compound, system, functional, result
the first transition state in the aqueous cleavage of the Si-O bond of SiF-O at a bridgehead of the cage Si(OSiH2O)3SiH (a cluster model of SiO2) by H3PO4, "3 further explicit waters, etchant at 1 mol/L, associative path; at this point: Si-O forms", ωB97M-V/SMD//B3LYP-D4, Si–O(leaving group) Wiberg bond index 0.69; IAO charge on the central Si atom 1.94 e; charge of the departing O atom in the intrinsic atomic orbital basis -1.00 e; Si-O WBO (bond being formed) 0.26
the first intermediate in the aqueous cleavage of the Si-O bond of Si(OSiH3)(OH)F-OSiH3 (a cluster model of SiO2) by H2F3⁻, "3 further explicit waters, etchant at 1 mol/L, associative path; at this point: adduct", ωB97M-V/SMD//B3LYP-D4, Si–O(leaving group) Wiberg bond index 0.65; IAO charge on the central Si atom 1.94 e; charge of the departing O atom in the intrinsic atomic orbital basis -1.00 e
"the fourth transition state in the aqueous cleavage of the Si-O bond of Si-OH at a corner of the cube Si8O12, whose other corners bear H (a cluster model of SiO2) by water", "3 further explicit waters, in pure water, associative path; at this point: Si-O breaks", ωB97M-V/SMD//B3LYP-D4, Si–O(leaving group) Wiberg bond index 0.22; IAO charge on the central Si atom 1.91 e; charge of the departing O atom in the intrinsic atomic orbital basis -0.75 e
the first transition state in the aqueous cleavage of the Si-O bond of SiF3-OPO(OH)2 (a cluster model of phosphosilicate glass) by H3PO4, "3 further explicit waters, etchant at 1 mol/L, associative path; at this point: Si-O forms", ωB97M-V/SMD//B3LYP-D4, Si–O(leaving group) Wiberg bond index 0.73; IAO charge on the central Si atom 2.09 e; charge of the departing O atom in the intrinsic atomic orbital basis -0.98 e; Si-O WBO (bond being formed) 0.20
third intermediate in the aqueous cleavage of the Si-O bond of SiF3-OHf(OH)3 (a cluster model of a silicate of Hf) by HF with H3O⁺, "3 further explicit waters, etchant at 1 mol/L, its parts already together, associative path; at this point: adduct", ωB97M-V/SMD//B3LYP-D4, Si–O(leaving group) Wiberg bond index 0.48; IAO charge on the central Si atom 1.99 e; charge of the departing O atom in the intrinsic atomic orbital basis -0.82 e
first transition state for Si-O bond cleavage by F⁻ in the SiO2 cluster model Si(OH)2F-OSi(OH)3 in water, "no further explicit waters, etchant at 1 mol/L, associative path; at this point: Si-F forms", ωB97M-V/SMD//B3LYP-D4, Si–O(leaving group) Wiberg bond index 0.71; IAO charge on the central Si atom 1.98 e; charge of the departing O atom in the intrinsic atomic orbital basis -1.03 e; Si-F WBO (bond being formed) 0.18
fourth transition state in the aqueous cleavage of the Si-O bond of SiF3-OHf(OH)3 (a cluster model of a silicate of Hf) by F⁻, "3 further explicit waters, etchant at 1 mol/L, associative path; at this point: Si-O breaks", ωB97M-V/SMD//B3LYP-D4, Si–O(leaving group) Wiberg bond index 0.07; IAO charge on the central Si atom 2.03 e; charge of the departing O atom in the intrinsic atomic orbital basis -0.90 e
the third intermediate in the aqueous cleavage of the Si-O bond of Si(OH)F2-OSiH3 (a cluster model of SiO2) by HF, "1 further explicit water, etchant at 1 mol/L, associative path; at this point: adduct", ωB97M-V/SMD//B3LYP-D4, Si–O(leaving group) Wiberg bond index 0.40; IAO charge on the central Si atom 2.04 e; charge of the departing O atom in the intrinsic atomic orbital basis -0.85 e
third intermediate in the aqueous cleavage of the Si-O bond of Si(OSiH3)F2-OSiH3 (a cluster model of SiO2) by acid hydrolysis with H3O⁺, "2 further explicit waters, etchant at 1 mol/L, associative path; at this point: adduct", ωB97M-V/SMD//B3LYP-D4, Si–O(leaving group) Wiberg bond index 0.36; IAO charge on the central Si atom 2.02 e; charge of the departing O atom in the intrinsic atomic orbital basis -0.81 e
the first transition state in the aqueous cleavage of the Si-O bond of Si(OSiH3)F2-OSiH3 (a cluster model of SiO2) by acid hydrolysis with H3O⁺, "no further explicit waters, etchant at 1 mol/L, associative path; at this point: Si-O forms and H transfer", ωB97M-V/SMD//B3LYP-D4, Si–O(leaving group) Wiberg bond index 0.55; IAO charge on the central Si atom 2.06 e; charge of the departing O atom in the intrinsic atomic orbital basis -0.80 e; Si-O WBO (bond being formed) 0.20
INT2 for cleavage of the Si-O bond of the SiO2 model cluster SiF3-OSi(OH)3 by F⁻ in aqueous solution, "4 further explicit waters, etchant at 1 mol/L, associative path; at this point: adduct", ωB97M-V/SMD//B3LYP-D4, Si–O(leaving group) Wiberg bond index 0.59; IAO charge on the central Si atom 1.97 e; charge of the departing O atom in the intrinsic atomic orbital basis -1.05 e
first transition state in the aqueous cleavage of the Si-O bond of Si(OH)3-OAs(OH)2 (a cluster model of arsenic-doped oxide) by H3PO4 with H3O⁺, "3 further explicit waters, etchant at 1 mol/L, its parts already together, associative path; at this point: Si-O forms and H transfer", ωB97M-V/SMD//B3LYP-D4, Si–O(leaving group) Wiberg bond index 0.68; IAO charge on the central Si atom 1.86 e; charge of the departing O atom in the intrinsic atomic orbital basis -0.96 e; Si-O WBO (bond being formed) 0.40